{"formula": "Si(CH3)3* on Pt(111)", "xc": "rev-vdW-DF2", "shortest bond from adsorbate Si to surface Pt [Å]": 2.38, "C-Si bond length within the adsorbate [Å]": 1.88}